DFT results

| compound | system | theory | remark | result |
|---|---|---|---|---|
| amorphous indium-gallium oxide (3:1 In:Ga) | H on metal at an O vacancy holding one H (charge -1; with two electrons trapped on metals) | r2SCAN meta-GGA | such values missed their lab check, which had only other elements; a learned potential made the glass; most sites may ionize in a larger cell; some sites aren't minima in HSE06; some sites include a lasting rearrangement of the glass; most sites are probably less stable than at charge +1 | arithmetic mean of the ²H C_Q magnitudes at 18 sites 0.060 MHz; ²H nuclear quadrupole coupling constant C_Q (absolute value, minimum over 18 sites) 0.025 MHz; maximum magnitude of the ²H quadrupolar coupling constant C_Q over 18 sites 0.094 MHz; standard deviation (1σ) of the magnitude of the ²H quadrupolar coupling constant C_Q over 18 sites 0.020 MHz; ²H NQCC magnitude abs(C_Q), averaged over the 5 sites where it is bonded to 2 In 0.060 MHz; ²H NQCC magnitude abs(C_Q), averaged over the 3 sites where it is bonded to 3 In 0.028 MHz |
| a-InGaZnO4 (low density, 5.53 g/cc) | H on metal at an O vacancy holding one H (charge -1; with two electrons trapped on metals) | r2SCAN meta-GGA | such values missed their lab check, which had only other elements; a learned potential made the glass; some sites may ionize in a larger cell; some sites aren't minima in HSE06; some sites include a lasting rearrangement of the glass; most sites are probably less stable than at charge +1 | site-averaged ²H quadrupolar coupling magnitude abs(C_Q) over 4 sites bonded to 1 In and 1 Zn 0.055 MHz; ²H NQCC magnitude abs(C_Q), averaged over the 3 sites where it is bonded to 2 Zn 0.057 MHz |